DFT results

Q: What does r2SCAN meta-GGA give for the recoil ejection of F from the surface of clean Ru(0001) surface after addition of 1.3 F/nm² (PKA: outermost F with 3 F–Ru bonds to the surface, direction: outward normal, cell: 0.76 nm², temperature: 0 K)?
A: The average F-Ru bond length to the surface before the kick is 2.26 Å, the q_Bader of the kicked F (before the kick) is -0.67 e and the mean Bader charge ⟨q_Ru⟩ of its bonding partners before the recoil is 0.13 e.